Simulation summary

compound; method; remark; log10 of an upper bound on the high-pressure rate constant in s⁻¹ (200 °C); log10 of an upper bound on the high-pressure rate constant in s⁻¹ (300 °C); log10 of an upper bound on the high-pressure rate constant in s⁻¹ (400 °C)
gas-phase reaction MoMeF5 → MoF5 + Me; a collision-limit estimate on PBE0-D3(BJ); not checked against measurements; 7.5; 9.5; 10.9